We ran HSE06 on an In dopant on a Hf site neighboring Cu in an interstitial position in monoclinic HfO2 (charge -1, spin 1/2, about C1 symmetry, nucleus: Cu with 3 O at 1.96 to 2.27 Å, 1 In at 2.58 Å and 3 Hf at 2.58 to 2.76 Å, part of the defect and with the most spin) (remark: transition-metal guests' couplings missed their lab check; this charge is never the stable one) and found that its principal value of A(⁶³Cu) closest to zero is 1971 MHz, its middle-magnitude principal ⁶³Cu HFCC is 2015 MHz, its largest-magnitude principal value of the ⁶³Cu hyperfine tensor is 2126 MHz and its core-polarization contribution to the isotropic hyperfine coupling constant of ⁶³Cu is 8.56 MHz.

When Cu on Ge's site in diamond-cubic Ge (Fd-3m) (at the measured lattice, charge 0, spin 1/2, about Cs symmetry, nucleus: Cu with 4 Ge at 2.30 to 2.38 Å, part of the defect and with the most spin) is calculated with HSE06 (remark: transition-metal guests' couplings missed their lab check; probably depends on the cell's size; sensitive to the k-mesh; much of the isotropic part may be the PAW potential's error; rough, as it's sensitive to the k-mesh; the orbital term is left out, and may be large), the principal value of A(⁶³Cu) closest to zero is 40.4 MHz, the middle-magnitude principal ⁶³Cu HFCC is -42.7 MHz, the largest-magnitude principal value of the ⁶³Cu hyperfine tensor is -115 MHz and the core-polarization contribution to the isotropic hyperfine coupling constant of ⁶³Cu is -13.2 MHz.

When a Cu dopant on a Si site in 3C-SiC (F-43m) (3C polytype, charge -2, spin 1/2, about C1 symmetry, nucleus: Cu with 4 C at 2.01 to 2.04 Å, part of the defect and with the most spin) is calculated with HSE06 (remark: transition-metal guests' couplings missed their lab check; much of the isotropic part may be the PAW potential's error; the orbital term is left out, and may be large), the principal value of A(⁶³Cu) closest to zero is 21.9 MHz, the middle-magnitude principal ⁶³Cu HFCC is -59.5 MHz, the largest-magnitude principal value of the ⁶³Cu hyperfine tensor is -416 MHz and the core-polarization contribution to the isotropic hyperfine coupling constant of ⁶³Cu is -121 MHz.